FeS, Au substituting for Fe in a sheet, 12.5% Au by DFT-PBE → density of states within about 0.4 eV of the Fermi level 0.548 states/eV per atom
orthorhombic AlSiY (Cmcm, No. 63), Al_Y[0], 36-atom simulation cell by DFT-PBEsol → density of states within about 0.4 eV of the Fermi level 0.346 states/eV per atom
Pt4SiGe3 (Pm), neutral Pt vacancy (site 1 of 4), 32-atom cell by DFT-PBE → density of states within about 0.4 eV of the Fermi level 0.271 states/eV per atom
trigonal Hf4S2Se3Te3 (P3m1, No. 156) by r2SCAN+D3(BJ) (remark: doubtful) → density of states within about 0.4 eV of the Fermi level 0.111 states/eV per atom
rhombohedral CdCuSe2 (R3m, No. 160) by PBE+SOC → density of states within about 0.4 eV of the Fermi level 0.554 states/eV per atom
tetragonal LaPd2Sb2 (P4/nmm, No. 129), Pb_Sb (5-fold site), 12.5% Pb doping by DFT-r2SCAN → density of states within about 0.4 eV of the Fermi level 0.414 states/eV per atom
CaHg (Cmmm), under +1% of biaxial strain in the (110) plane by PBE+D3(BJ) → density of states within about 0.4 eV of the Fermi level 0.596 states/eV per atom
rhombohedral B2TaW (R-3m, No. 166), Vac_B[0], 28-atom simulation cell by DFT-PBE → density of states within about 0.4 eV of the Fermi level 0.281 states/eV per atom
rocksalt CZr (Fm-3m, No. 225), Zr_i[0], 32-atom simulation cell by DFT-PBEsol → density of states within about 0.4 eV of the Fermi level 0.259 states/eV per atom
1T-NbS2, +1% biaxial strain in the (0001) plane by PBE+D3(BJ) → density of states within about 0.4 eV of the Fermi level 0.513 states/eV per atom
monoclinic ordered Ta0.6Nb0.4C (C2/m, No. 12), W_Ta (site 1 of 2), 11.1% W doping by WC → density of states within about 0.4 eV of the Fermi level 0.339 states/eV per atom
tetragonal C3NbTaTi (I4mm, No. 107) by DFT (LDA) → density of states within about 0.4 eV of the Fermi level 0.319 states/eV per atom
monoclinic Al2As2Ga3InSb4 (C2, No. 5) by DFT (LDA) → density of states within about 0.4 eV of the Fermi level 0.381 states/eV per atom
monoclinic Se3Zr (P2_1/m, No. 11), Vac_Zr[0], 32-atom simulation cell by DFT (LDA) → density of states within about 0.4 eV of the Fermi level 0.326 states/eV per atom
hexagonal CGeSiSn (P6_3mc, No. 186), In_Ge, site fraction 1/8 by vdW-DF-cx → density of states within about 0.4 eV of the Fermi level 0.119 states/eV per atom
trigonal Ag3Al6Co (P3m1, No. 156), Ge_Al (next to 1 Co), site fraction 1/18 by DFT-PBE → density of states within about 0.4 eV of the Fermi level 0.289 states/eV per atom
hexagonal MoS4Ta (P-6m2, No. 187), W_Mo, site fraction 1/4 by r2SCAN+rVV10 → density of states within about 0.4 eV of the Fermi level 0.320 states/eV per atom
tetragonal Al7CuRu8 (I4/mmm, No. 139), Zn_Al (site 2 of 3), site fraction 1/14 by DFT-PBEsol → density of states within about 0.4 eV of the Fermi level 0.850 states/eV per atom
pyrite CoS2, P_S, site fraction 1/16 by rSCAN → density of states within about 0.4 eV of the Fermi level 0.325 states/eV per atom, spin polarisation near the Fermi level 87.10 %, net spin moment of the cell 6.918 μB, largest spin moment on one atom 1.066 μB
rhombohedral CNNb2 (R-3m, No. 166) by DFT-PBE → density of states within about 0.4 eV of the Fermi level 0.330 states/eV per atom
AsCNb2 MAX phase (P6_3/mmc, No. 194), N_C, 12.5% N doping by DFT-r2SCAN → density of states within about 0.4 eV of the Fermi level 0.351 states/eV per atom
Y3Sc3FeSbP (Pm) by AM05 → density of states within about 0.4 eV of the Fermi level 1.010 states/eV per atom
trigonal CHfN2Zr2 (P-3m1, No. 164), P_C, site fraction 1/4 by DFT-PBEsol → density of states within about 0.4 eV of the Fermi level 0.305 states/eV per atom
CsHg2 (Fd-3m), Sn substituting for Hg, 25% Sn by DFT-PBEsol (remark: doubtful) → density of states within about 0.4 eV of the Fermi level 0.403 states/eV per atom